Computed values

compound; symmetry; method; result
Ba2CoO6Rh; #139; r²SCAN+U; "C11 238 GPa; C12 59.0 GPa; C13 116 GPa; C33 303 GPa; C44 96.1 GPa; C66 54.7 GPa"
BiI3Sr3; #221; hybrid DFT (HSE06); "computed direct band gap 1.85 eV; computed band gap including spin-orbit coupling 1.34 eV; computed smallest direct gap including spin–orbit coupling (SOC) 1.34 eV"
Ag3Mg4; #148; DFT (r2SCAN); C15 17.1 GPa
GaIn2Sn2; #12; DFT (r2SCAN); "width of the photon-energy range with hyperbolic dispersion 0.00 eV; average interband contribution to Im(ε) in the 800–2500 nm range 87"
AuCoSc4; #15; DFT (r2SCAN); "C44 26.8 GPa; C55 36.3 GPa; C66 8.1 GPa; C15 5.2 GPa; C25 -1.4 GPa; C35 -17.3 GPa"
F4GaSn; #12; DFT (r2SCAN); atomic volume 15.9 Å³ per atom
Al2C2Ta3Ti; #156; DFT (r2SCAN); "titanium 3d density of states at the Fermi energy per eV per titanium atom 0.77; tantalum 5d density of states at the Fermi energy per eV per tantalum atom 0.47; aluminum 3p density of states at the Fermi energy per eV per aluminum atom 0.12; carbon 2p density of states at the Fermi energy per eV per carbon atom 0.061"
S4Sc3Y; #65; DFT (r2SCAN); "number of electrons in occupied 4d states per Y atom 2.3; number of electrons in occupied 3d states per Sc atom 2.0; centroid of the occupied Sc 3d PDOS (E_F = 0) -3.50 eV; number of electrons in occupied 3p states per S atom 4.7; centroid of the occupied S 3p PDOS (E_F = 0) -5.65 eV"
W3MoTe2Se4S2; P3m1; r²SCAN+rVV10; electronic density of states N(E_F) with SO coupling 0.08 per eV per atom
Gd2RhAu; Amm2; DFT (r2SCAN); "abs(m_spin) on Gd (SOC) 7.09 Bohr magnetons; abs(m_spin) on Rh (SOC) 0.17 Bohr magnetons; total spin magnetic moment with spin-orbit coupling 14.69 μB per formula unit"
Sc2C; Pnnm; DFT (r2SCAN); "EFG tensor eigenvalue V_zz for Sc -6.32 ×10²¹ V/m²; η_Q(Sc) 0.71; magnitude of the Sc quadrupole coupling constant 33.6 MHz; highest Sc NQR frequency 6.81 MHz; EFG tensor eigenvalue V_zz for C -0.76 ×10²¹ V/m²; η_Q(C) 0.52"
CrCsS4U; #2; r²SCAN+rVV10; saturation magnetic polarisation J_s 0.31 T
CuGa3Ge2Mg3; #189; DFT (r2SCAN); "interband ε_2 at 0.5 eV 23; interband ε_2 at 0.75 eV 20; interband ε_2 at 1 eV 39; interband ε_2 at 1.25 eV 39; interband ε_2 at 1.5 eV 32; interband ε_2 at 2 eV 45"
HfO6Sr2V; #12; r²SCAN+U shifted to the HSE06 gap; "computed optical absorption onset relative to E_g 0.14 eV; E_onset (direct absorption, α = 10/μm) 4.32 eV; 589 nm absorption coefficient due to k-conserving transitions 0.00 per μm; ideal solar conversion efficiency of a 0.5 micron thick PV cell without phonon-assisted absorption 8.3 %"
AgRhSc2; #123; DFT (r2SCAN); "interband ε_2 at 3 eV 7.3; interband ε_2 at 5 eV 8.3"
AsO3Sc; #160; DFT (r2SCAN); "distance to the convex hull 29 meV atom⁻¹; E_coh 5.62 eV per atom; crystal density 3.84 g cm⁻³"